Computed values

RPBE on rescaled PBEsol geometries predicts that the B step (close-packed, with a triangular microfacet) on the Ti-ended (111) surface of TiN in Fm-3m (unreconstructed, one layer high, from the vicinal (331) surface with terraces 6.0 Å wide, lowest-energy edge termination in PBEsol at midway chemical potentials, whose least coordinated atom is Ti with 3 neighbours, with 0.67 more N atoms per period than the crystal and its terraces would have) (remark: such dipoles came out smaller than the few measured ones) has a step-induced dipole moment μ per edge repeat (μ > 0 lowers the work function) of 0.433 D.